DFT results

Compound & Case & Theory & Remark & Result \\
\hline
clean W(110) & ordered monolayer of the carboxylic acid C3H6O2 (R-COOH → RCOO* + ½ H2, R = ethyl) & BEEF-vdW on rev-vdW-DF2 geometries & this kind of calculation missed its lab check; at one density or more, a carboxylate has bent over, and binds through its carbon too & grafting density σ with minimum energy per molecule (σ = 3.54, 4.04 or 4.72) 4.72 molecules/nm² \\
adsorbate-free α-Al$_2$O$_3$(0001) & ordered monolayer of the phosphonic acid C8H19O3P (R-PO(OH)2 → RPO3H* + H*, R = octyl, H* on a surface anion) & optB88-vdW on rev-vdW-DF2 geometries & this kind of calculation missed its lab check; at one density or more, protons moved, so the layer isn't quite the equation's product; at one density or more, includes a rearrangement of the surface & grafting density σ with minimum energy per molecule (σ = 2.56, 3.41 or 5.11) 2.56 molecules/nm² \\
clean Cu(100) & ordered monolayer of the amine C18H39N (R-NH2 → RNH2*, R = octadecyl) & r²SCAN+rVV10 on rev-vdW-DF2 geometries & this kind of calculation missed its lab check; at one density or more, not every molecule is bonded to the surface & grafting density σ with minimum energy per molecule (σ = 3.94, 4.51 or 5.26) 3.94 molecules/nm² \\
bare Co(0001) & ordered monolayer of the amine C18H39N (R-NH2 → RNH2*, R = octadecyl) & optB88-vdW on rev-vdW-DF2 geometries & this kind of calculation missed its lab check & grafting density σ with minimum energy per molecule (σ = 3.81, 4.76 or 5.44) 4.76 molecules/nm² \\
unmodified WO$_3$(001) in the monoclinic phase & ordered monolayer of the thiol C2H6S (R-SH → RS* + H*, R = ethyl, H* on a surface anion) & r²SCAN+rVV10 on rev-vdW-DF2 geometries & this kind of calculation missed its lab check; at one density or more, protons moved, so the layer isn't quite the equation's product & grafting density σ with the lower energy per molecule (tested at 1.84 and 3.69) 3.69 molecules/nm² \\
bare Cu2O(111) & ordered monolayer of the sulfonic acid C6H6O3S (R-SO3H → RSO3* + H*, R = phenyl, H* on a surface anion) & optB88-vdW on rev-vdW-DF2 geometries & this kind of calculation missed its lab check; a non-stoichiometric surface may be more stable; at one density or more, not every molecule is bonded to the surface; at one density or more, protons moved, so the layer isn't quite the equation's product; at one density or more, includes a rearrangement of the surface & grafting density σ with the lower energy per molecule (tested at 3.23 and 4.84) 3.23 molecules/nm² \\
clean Mo(110) & ordered monolayer of the amine C4H11N (R-NH2 → RNH2*, R = butyl) & optB88-vdW on rev-vdW-DF2 geometries & this kind of calculation missed its lab check & grafting density σ with minimum energy per molecule (σ = 3.58, 4.09 or 4.77) 3.58 molecules/nm² \\
bare rutile SnO2(110) & ordered monolayer of the thiol C12H26S (R-SH → RS* + H*, R = dodecyl, H* on a surface anion) & BEEF-vdW on rev-vdW-DF2 geometries & this kind of calculation missed its lab check; sensitive to the slab's thickness; at one density or more, the slab's gap closes, so charge may pass between its sides & grafting density σ with minimum energy per molecule (σ = 2.33, 3.11 or 4.66) 2.33 molecules/nm² \\
unmodified HfO$_2$($\bar{1}$11) in the monoclinic phase & ordered monolayer of the sulfonic acid C8H18O3S (R-SO3H → RSO3* + H*, R = octyl, H* on a surface anion) & BEEF-vdW on rev-vdW-DF2 geometries & this kind of calculation missed its lab check & grafting density σ with the lower energy per molecule (tested at 2.29 and 4.58) 2.29 molecules/nm² \\
silanol-terminated alpha-quartz SiO$_2$(0001) (9.7 OH nm⁻², all geminal) & ordered monolayer of the silanetriol C6H8O3Si (O-H* + R-Si(OH)3 → O-Si(OH)2R* + H2O, R = phenyl) & rev-vdW-DF2 & this kind of calculation missed its lab check; the silanes aren't cross-linked; at one density or more, includes a rearrangement of the surface & grafting density σ with the lower energy per molecule (tested at 3.25 and 4.87) 4.87 molecules/nm² \\
clean Ag(111) & ordered monolayer of the carboxylic acid C5H10O2 (R-COOH → RCOO* + ½ H2, R = butyl) & rev-vdW-DF2 & this kind of calculation missed its lab check & grafting density σ with minimum energy per molecule (σ = 3.97, 4.63 or 5.56) 3.97 molecules/nm² \\
anatase-type TiO$_2$ with a clean exposed (101) plane & ordered monolayer of the thiol C11H24OS (R-SH → RS* + H*, R = 11-hydroxyundecyl, H* on a surface anion) & rev-vdW-DF2 & this kind of calculation missed its lab check; at one density or more, protons moved, so the layer isn't quite the equation's product & grafting density σ with minimum energy per molecule (σ = 2.58, 3.45 or 5.17) 2.58 molecules/nm² \\
pristine TiN(100) & ordered monolayer of the carboxylic acid C11H5F17O2 (R-COOH → RCOO* + ½ H2, R = 1H,1H,2H,2H-perfluorodecyl) & r²SCAN+rVV10 on rev-vdW-DF2 geometries & this kind of calculation missed its lab check & grafting density σ with minimum energy per molecule (σ = 2.8, 3.2 or 3.74) 3.74 molecules/nm² \\